reaction Ru(chd)(CO)3* → Ru(chd)(CO)2* + CO* on Ru(10-15) precovered with 5.9 CO per nm², 1.69 nm² cell, chd: 1,3-cyclohexadiene; rev-vdW-DF2; ruthenium-carbon distance in the activated complex (bond being broken): 2.73 Å; modulus of the imaginary harmonic frequency of the transition structure on a rigid slab: 84 cm^-1; Bader charge on the adsorbate in the transition state (net): -0.98 e; zero-point vibrational energy correction to the forward reaction barrier: -0.03 eV
monoclinic ZrO2 (P21/c), defect pair of a Sc-on-Zr substitution and an O monovacancy (ScZr–VO), charge state -1, at the O site coordinated by 4 Zr at 2.15–2.27 Å; r²SCAN (remark: such values missed their lab check); initial-state O 1s BE shift vs. pristine bulk (one atom at 3.2 Å from the defect center, lower-valued of 2 distinct environments there): -0.42 eV; initial-state O 1s core-level shift (CLS, binding-energy scale) from pristine bulk for one atom in the shell 3.2 Å from the defect center, higher in value of the shell's 2 site classes: -0.17 eV; ΔEB(O 1s) relative to the perfect crystal (initial state, mean of 2 atoms 3.4 Å from the defect centre): 0.01 eV; initial-state O 1s core-level shift ΔEB with respect to the perfect crystal for the atom at 4.2 Å from the defect centre: -0.17 eV
SiHCl2 adsorbed on the silicon-terminated (112) face of tetragonal WSi2 already covered with 6.4 bromine atoms per square nanometer, supercell area of 1.24 nm²; optB88-vdW//rev-vdW-DF2 (remark: the same calculation in rev-vdW-DF2 missed its lab check on clean surfaces; the surface itself rearranges; the layer rearranges into a higher form than its reference, and a lower one may exist; the layer has a lower arrangement that the search missed); E_f [HCl(g)/SiH4(g)/H2(g) reference]: -1.63 eV
amorphous GaZnO_x (Ga/Zn = 2/1), O atom (bonded to 2 Ga and 2 Zn at 1.93 to 2.01 Å), non-defective cell, melt-quench realization 4; r²SCAN (remark: such values missed their lab check; a learned potential made the glass); ¹⁷O quadrupole coupling C_Q (eQV_zz/h): 2.66 MHz; asymmetry parameter η of the electric field gradient tensor: 0.47
gaseous BCl(PH3), name: chloro(phosphine)boron; r²SCAN-D4//ωB97X-D3(BJ) (remark: not checked against measurements; a ground state's spin is unsure; the neutral has a lower form; this method's vertical and adiabatic electronic energies are in an impossible order, so at least one is poor); electron affinity (adiabatic, anion rearranged): 3.43 eV
Rh(Me-amd)(CO)2 + GeH4 → RhH(Me-amd)(GeH3)(CO)2 (oxidative addition, gas phase), Me-amd: N,N'-dimethylacetamidinate; ωB97X-D3(BJ); molar reaction entropy ΔrS at T = 298 K and p = 1 bar: -138.1 J/(mol K); ZPE correction to ΔH_rxn: 5.4 kJ/mol
In adatom on Al(100); RPBE (remark: the same calculation in r2SCAN+rVV10 missed its lab check on barriers); activation energy for adatom hopping along the easiest direction: 0.233 eV
oxidative addition of CH3CH2I to Ir(hfac)(CO)2 in the gas phase, giving Ir(C2H5)(hfac)I(CO)2, hfac: hexafluoroacetylacetonate; transition-state theory with Eckart tunneling on PBE0-D3(BJ)//ωB97X-D3(BJ) (remark: the same calculation in ωB97M-V missed its lab check on rates; may be far slower at low pressure; backside and radical paths weren't searched); log₁₀[k∞(100 °C)/(cm³ molec⁻¹ s⁻¹)]: -34.8; log₁₀[k∞(200 °C)/(cm³ molec⁻¹ s⁻¹)]: -30.7; log₁₀[k∞(300 °C)/(cm³ molec⁻¹ s⁻¹)]: -28.0; log₁₀[k∞(400 °C)/(cm³ molec⁻¹ s⁻¹)]: -26.0
solid Mg2(tBu)4, molecular crystal, space group P21/c, 4 formula units per primitive cell; rev-vdW-DF2; calculated density: 1.008 g/cm3; unique-axis lattice constant: 11.071 Å
wurtzite AlN (P63mc), Ti on Al's site next to Zr on Al's site, charge -1, spin 1/2, about Cs symmetry, nucleus: N with 2 Al at 1.80 Å, 1 Ti at 2.05 Å and 1 Zr at 2.09 Å, 2.09 Å from the atom with the most spin; HSE (remark: the ground state is unsure); p-orbital spin population in the atom's PAW sphere: 0.003 electrons
isolated system of one neutral hafnium atom and one neutral mercury atom, most stable electronic state found, E = 0 for the dissociated atoms; scalar-relativistic CCSD(T) (remark: not checked against measurements; lacks spin-orbit coupling, which matters here); interaction energy at a separation of 1.8 Å: 11.76 eV; interaction energy at a separation of 2 Å: 5.230 eV; interaction energy at a separation of 2.2 Å: 2.106 eV; interaction energy at a separation of 2.4 Å: 0.678 eV; interaction energy at a separation of 2.6 Å: 0.076 eV; interaction energy at a separation of 2.8 Å: -0.137 eV
*CH2CHCH → *CHCHCH + *H over Ir(100); harmonic transition-state theory on optB88-vdW//rev-vdW-DF2 (remark: the same calculation in rev-vdW-DF2 missed its lab check on barriers); log10 of the rate constant of the forward reaction in s⁻¹ at 200 °C: 12.6; log10 of the rate constant of the forward reaction in s⁻¹ at 300 °C: 12.7; log10 of the rate constant of the forward reaction in s⁻¹ at 400 °C: 12.7; log10 of the reverse rate constant in s⁻¹ at 300 °C, per site at unit coverages: 7.1